r²SCAN ΔSCF on r²SCAN+rVV10 geometries gives an N atom (in C6H18N3V; bonded to 2 C and V; one of 3 alike) of the adsorbed product of the step O-H* + V(NMe2)4 → O-V(NMe2)3* + HNMe2 on (101)-oriented α-cristobalite SiO2 with a single-silanol surface concentration of 4.9 × 10¹⁴ cm⁻² (coverage 0.61 per nm²) (remark: not checked against measurements; the product may have lower forms) a N 1s core-level shift with respect to N bound to 3 H atoms in gaseous NH3 of -1.99 eV, a N 1s XPS shift due to initial-state effects, relative to N with 3 bonded H neighbors in NH3 vapor of 1.06 eV and a N 1s BE shift due to final-state effects, referenced to N with 3 bonded H neighbors in NH3 vapor of -3.05 eV.
PBEsol ΔSCF on r²SCAN+rVV10 geometries gives an N atom (in NH; bonded to H, and to 2 Ge of the surface) of reacted NH (inserted into a surface Ge-Ge bond) on clean Ge(100)-p(2×2) surface with asymmetric dimers (coverage 0.78 per nm²) (remark: not checked against measurements; other products may be lower) a N 1s core-level shift with respect to N bound to 3 H atoms in gaseous NH3 of -3.56 eV.